{"formula": "8-formula-unit anatase TiO2 cell containing 1 Pb_Ti and 2 F_O", "case": "lowest-energy arrangement identified, zero stress, space group P-42m, ideal anatase cell setting with a ≤ b", "xc": "DFT-PBEsol", "remark": "not checked against measurements", "lattice constant a [angstrom]": 3.789, "length of lattice vector b [angstrom]": 3.789, "c [angstrom]": 10.548, "cell volume per formula unit [Å^3]": 37.86}
{"formula": "polar orthorhombic (Pca21) ZrO2 with Al on 9.38% of the cation sites and V on 9.38% of the cation sites", "case": "stress-free, one quasi-random Zr26Al3V3O64 cell", "xc": "DFT-PBEsol", "remark": "not checked against measurements; the polar phase is strongly distorted", "a [angstrom]": 5.273, "unit-cell dimension along the b axis [angstrom]": 4.986, "lattice parameter c [angstrom]": 5.038}
{"formula": "ZnO in the flat-layer P6_3/mmc-type hexagonal structure (planarity imposed), 41.7% of cation sites occupied by Cd", "case": "fully relaxed, single Zn28Cd20O48 SQS", "xc": "DFT (LDA)", "remark": "not checked against measurements", "a [angstrom]": 3.540, "lattice parameter c [angstrom]": 4.565}
{"formula": "AlN in the flat-layer P6_3/mmc-type hexagonal structure (planarity imposed), 8.33% of cation sites occupied by B", "case": "εxx = εyy = -1% referred to the wurtzite phase's (0001) plane, one SQS realization, Al44B4N48", "xc": "DFT-r2SCAN", "remark": "not checked against measurements", "a [angstrom]": 3.034, "lattice parameter c [angstrom]": 4.697}
{"formula": "wurtzite GaN co-doped with Mg (8.33% of cation sites) and Hf (8.33% of cation sites)", "case": "fully relaxed, single Ga40Mg4Hf4N48 SQS", "xc": "DFT-HSE06", "remark": "not checked against measurements", "a [angstrom]": 3.237, "lattice parameter c [angstrom]": 5.194}
{"formula": "perovskite SrTiO3 with 1 Hf for Ti in 4 formula units", "case": "(111) film at -2% biaxial strain, space group P1, pseudocubic axes a ≤ b ≤ c", "xc": "r2SCAN+rVV10", "remark": "not checked against measurements; for one orientation of the dopants", "lattice constant a [angstrom]": 3.895, "length of lattice vector b [angstrom]": 3.905, "c [angstrom]": 3.935, "cell volume per formula unit [Å^3]": 59.80, "mean octahedron–anion–octahedron bond angle [deg]": 167.0, "maximum deviation of the cell angles from 90° [deg]": 1.5}
{"formula": "zinc blende AlN with Cr on 4.17% of the cation sites", "case": "stress-free, one quasi-random Al46Cr2N48 cell", "xc": "DFT-PBEsol", "remark": "not checked against measurements", "a [angstrom]": 4.381}
{"formula": "TiO2 in the rutile structure with Al on 2 of the Ti sites and 1 O site left vacant in 8 formula units", "case": "most energetically favorable configuration examined, (101) film epitaxially constrained to the IrO2 lattice, symmetry P1, ideal rutile parent-cell axes", "xc": "r2SCAN+rVV10", "remark": "not checked against measurements", "lattice constant a [angstrom]": 4.589, "length of lattice vector b [angstrom]": 4.474, "c [angstrom]": 2.958, "cell volume per formula unit [Å^3]": 30.36, "maximum deviation of the cell angles from 90° [deg]": 1.7}